Task: estimate the PBEsol+D3(BJ) result for monoclinic CdCu2GeS3Se in Cm (remark: doubtful: the gap is so narrow that the bands may be inverted).
Answer: electron effective mass 0.06 mₑ

Q: What does vdW-DF2 give for tetragonal OCl2 in I41/amd (at 0.5 GPa)?
A: The electron effective mass is 0.46 mₑ.

Q: What does r2SCAN give for rhombohedral Al4C3 (+1.2% shear strain between [1-100] and [11-20])?
A: The electron effective mass is 0.35 mₑ.

Q: What does r2SCAN give for rhombohedral Mg3Sn2S4Se in R3m?
A: The electron effective mass is 0.76 mₑ.

Task: estimate the r2SCAN result for trigonal Al2Ga4As3P3 in P3m1 (remark: doubtful).
Answer: electron effective mass 0.36 mₑ

Task: estimate the HSE06 result for trigonal Al3In3P2As4 in P3m1 (-1.5% biaxial strain in the (0001) plane) (remark: doubtful).
Answer: electron effective mass 0.10 mₑ

Task: estimate the vdW-DF-C09 result for monoclinic Nb2FeS6 in Cm (-0.8% uniaxial strain along [010]) (remark: doubtful).
Answer: electron effective mass 0.52 mₑ

Task: estimate the PBEsol result for monoclinic Li3POSe3 in Cm.
Answer: electron effective mass 0.82 mₑ

Task: estimate the PBEsol+D3 result for wurtzite ZnTe in P63mc (+1.5% biaxial strain in the (11-20) plane).
Answer: electron effective mass 0.09 mₑ
Experimentally, unstrained ZnTe (cubic (Td), F-43m) has an electron mass of 0.12 m_e (single crystal).

Task: estimate the r2SCAN result for monoclinic BiAl2Rb2AsH2 in Pm (-2.4% uniaxial strain along [010]).
Answer: electron effective mass 0.15 mₑ

Task: estimate the r2SCAN result for hexagonal BaNaAs in P-62m.
Answer: electron effective mass 0.26 mₑ

Q: What does SOGGA11 give for K4F3Br in Pmmm?
A: The electron effective mass is 0.60 mₑ.

Q: What does r2SCAN give for monoclinic Cu6Si2O7 in C2/m?
A: The electron effective mass is 1.02 mₑ.

Q: What does LDA give for C4Cl6 in C2/m (at 1.5 GPa) (remark: doubtful)?
A: The electron effective mass is 1.54 mₑ.

Task: estimate the r2SCAN result for cubic pyrochlore Ta2Ca2O7 (+0.5% uniaxial strain along [110]).
Answer: electron effective mass 0.71 mₑ

Q: What does rVV10 give for triclinic C18H4Cl4N4S4 in P-1 (at 2 GPa) (remark: doubtful)?
A: The electron effective mass is 1.35 mₑ.

Task: estimate the HSE06+D3 result for orthorhombic CF4 in Fdd2.
Answer: electron effective mass 0.68 mₑ

Q: What does HSE06+D3 give for rhombohedral As2S2Se in R-3m?
A: The electron effective mass is 0.19 mₑ.

Task: estimate the BEEF-vdW result for rhombohedral SnCdPb2Te4 in R-3m.
Answer: electron effective mass 0.14 mₑ

Q: What does PBEsol give for monoclinic In2S3 in Cc (-1.5% uniaxial strain along [010])?
A: The electron effective mass is 0.19 mₑ.

Task: estimate the HSE06 result for monoclinic Zn2Cd2Se3Te in C2 (-1% biaxial strain in the (001) plane).
Answer: electron effective mass 0.12 mₑ

Q: What does r2SCAN give for rhombohedral BiScPb2O6 in R-3?
A: The electron effective mass is 0.55 mₑ.

Q: What does PBEsol give for tetragonal NbCsRb2O4 in I-42m?
A: The electron effective mass is 0.52 mₑ.

Task: estimate the r2SCAN result for monoclinic MnAgNaTe2 in Cm (at 1.5 GPa).
Answer: electron effective mass 1.07 mₑ

Task: estimate the LDA result for triclinic C28H12F4N4O2S2 in P-1 (at 2 GPa) (remark: doubtful: the gap is so narrow that the bands may be inverted).
Answer: electron effective mass 1.32 mₑ

Task: estimate the rVV10 result for triclinic C40H42 in P-1 (at 1 GPa).
Answer: electron effective mass 2.74 mₑ

Task: estimate the PBEsol result for Cs3AuGe4 in Pmmn (-1.5% uniaxial strain along [010]).
Answer: electron effective mass 0.90 mₑ

Q: What does PBEsol give for MgC2 in C2/m?
A: The electron effective mass is 0.45 mₑ.

Q: What does r2SCAN give for K2MnCl4Br2 in I4/mmm (-1.2% uniaxial strain along [001])?
A: The electron effective mass is 0.63 mₑ.

Task: estimate the r2SCAN+D3(BJ) result for triclinic C7H16F3NO3S in P-1 (at 0.5 GPa).
Answer: electron effective mass 1.09 mₑ

Task: estimate the TPSS result for tetragonal Au2KP in I-42d (+1.5% biaxial strain in the (001) plane, other dimensions held) (remark: doubtful).
Answer: electron effective mass 0.17 mₑ

Q: What does TASK give for Al2S3 in I41md?
A: The electron effective mass is 0.43 mₑ.